{"formula": "AuAgCd₂Pb₂", "sg": "F222", "xc": "AM05", "remark": "doubtful", "density of states within about 0.2 eV of the Fermi energy [states/eV per atom]": 0.362}
{"formula": "ordered Cd₀.₅Zn₀.₅Te", "sg": "P3m1", "case": "+1.5% [112̄0] uniaxial strain", "xc": "bond-order (force field)", "strain energy per atom [meV/atom]": 1.138, "σ_uniaxial (tensile > 0) [GPa]": 0.758}